Simulation summary

r2SCAN meta-GGA predicts that an O atom (bonded to 1 In and 2 Ga; 3.59 Å from the defect) at interstitial H (charge -1; as a hydroxyl; nearest metals Ga at 2.3 Å, Ga at 2.8 Å, In at 3.3 Å, In at 3.3 Å and In at 3.6 Å) in amorphous InGaZnO$_4$ quenched at 270 K/ps (remark: such values missed their lab check; a learned potential made the glass; metals trap two of the electrons, and in HSE06 such forms are almost never as stable as charge +1) has a ¹⁷O quadrupolar coupling constant C_Q of 4.65 MHz and a η$_Q$ of 0.23.